Simulation summary

| Formula | Functional | Remark | cv (harmonic, 100 K) [kJ/(kg K)] | cv (harmonic, 150 K) [kJ/(kg K)] | cv (harmonic, 200 K) [kJ/(kg K)] | cv (harmonic, 250 K) [kJ/(kg K)] | cv (harmonic, 300 K) [kJ/(kg K)] | cv (harmonic, 400 K) [kJ/(kg K)] |
|---|---|---|---|---|---|---|---|---|
| amorphous Sn0.78Ge0.22Ox | r²SCAN+rVV10 | a learned potential made the glass | 0.162 | 0.243 | 0.308 | 0.357 | 0.394 | 0.442 |